compound & space group & functional & remark & result \\
\hline
Sr₈P₅F & No. 1 & r²SCAN+rVV10 & no self-trapped carrier was found & self-trapping energy of the hole polaron 0.00 eV \\
YSb₃O₉ & No. 11 & r2SCAN & - & self-trapping energy of the hole polaron 0.936 eV; self-trapped hole level depth 1.98 eV \\
carbon dioxide (CO₂) & No. 167 & r²SCAN+rVV10 & - & self-trapping energy of the hole polaron 0.119 eV; self-trapped hole level depth 0.63 eV \\
carbon subsulfide (C₃S₂) & No. 64 & r²SCAN+rVV10 & no self-trapped carrier was found & self-trapping energy of the hole polaron 0.00 eV \\
LiCd2InSe4 & Pmn21 & r2SCAN & no self-trapped carrier was found & self-trapping energy of the hole polaron 0.00 eV \\
CsSmZnTe₃ & No. 63 & r2SCAN & no self-trapped carrier was found & self-trapping energy of the hole polaron 0.00 eV \\
Zn2GeSiP4 & I-4 & r2SCAN & no self-trapped carrier was found & self-trapping energy of the hole polaron 0.00 eV \\
K₅Br₄Cl & No. 166 & r²SCAN+rVV10 & - & self-trapping energy of the hole polaron 0.68 eV; self-trapped hole level depth 2.43 eV; energy barrier for small-polaron hopping of holes 0.262 eV \\
AsSe₂ & No. 12 & r²SCAN+rVV10 & no self-trapped carrier was found & self-trapping energy of the hole polaron 0.00 eV \\
Al₂BiP & No. 115 & r2SCAN & no self-trapped carrier was found & self-trapping energy of the hole polaron 0.00 eV \\
boron suboxide (B₆O) & No. 166 & r²SCAN+rVV10 & no self-trapped carrier was found & self-trapping energy of the hole polaron 0.00 eV \\
MgGa₂GeN₄ & No. 31 & r2SCAN & no self-trapped carrier was found & self-trapping energy of the hole polaron 0.00 eV \\
MgCd₂Se₃ & No. 9 & r²SCAN+rVV10 & no self-trapped carrier was found & self-trapping energy of the hole polaron 0.00 eV \\
Ba₂ZrTiO₆ & No. 225 & r2SCAN & - & self-trapping energy of the hole polaron 0.273 eV; self-trapped hole level depth 1.13 eV \\
AlSiCN & No. 156 & r2SCAN & no self-trapped carrier was found & self-trapping energy of the hole polaron 0.00 eV \\
argyrodite-type Ag₇AsS₆ & - & r2SCAN & no self-trapped carrier was found & self-trapping energy of the hole polaron 0.00 eV \\
Zn₃TeSe₂ & No. 9 & r²SCAN+rVV10 & no self-trapped carrier was found & self-trapping energy of the hole polaron 0.00 eV \\
aluminum antimonate (AlSbO₄) & No. 60 & r2SCAN & - & self-trapping energy of the hole polaron 0.583 eV; self-trapped hole level depth 1.58 eV \\
AlSiS & No. 166 & r²SCAN+rVV10 & no self-trapped carrier was found & self-trapping energy of the hole polaron 0.00 eV \\
RbKCO₃ & No. 14 & r2SCAN & - & self-trapping energy of the hole polaron 0.849 eV; self-trapped hole level depth 1.85 eV \\
LiTaO₂ & No. 194 & r2SCAN & no self-trapped carrier was found & self-trapping energy of the hole polaron 0.00 eV \\
Mg3SeS2 & P-3m1 & r²SCAN+rVV10 & no self-trapped carrier was found & self-trapping energy of the hole polaron 0.00 eV \\
HgCd2O3 & C2/m & r2SCAN & no self-trapped carrier was found & self-trapping energy of the hole polaron 0.00 eV \\
Ca₄Sb₂Te & No. 122 & r²SCAN+rVV10 & no self-trapped carrier was found & self-trapping energy of the hole polaron 0.00 eV \\
sodium thiocyanate (NaSCN) & No. 62 & r2SCAN & - & self-trapping energy of the hole polaron 0.50 eV; self-trapped hole level depth 1.68 eV \\
CaBi4O9 & P2/c & r2SCAN & no self-trapped carrier was found & self-trapping energy of the hole polaron 0.00 eV \\
magnesium metagermanate ilmenite & - & r²SCAN+rVV10 & - & self-trapping energy of the hole polaron 0.799 eV; self-trapped hole level depth 2.14 eV \\
RbSb2Se4 & P-1 & r²SCAN+rVV10 & no self-trapped carrier was found & self-trapping energy of the hole polaron 0.00 eV \\
tristrontium silicate (Sr₃SiO₅) & No. 130 & r2SCAN & - & self-trapping energy of the hole polaron 0.78 eV; self-trapped hole level depth 1.89 eV; depth of the small hole polaron state localised on oxygen 1.89 eV \\
Zn₂GeS₄ & No. 82 & r2SCAN & no self-trapped carrier was found & self-trapping energy of the hole polaron 0.00 eV \\
Cu₂InBTe₄ & No. 82 & r2SCAN & no self-trapped carrier was found & self-trapping energy of the hole polaron 0.00 eV \\
orthorhombic barium indate & - & r²SCAN+rVV10 & no self-trapped carrier was found & self-trapping energy of the hole polaron 0.00 eV \\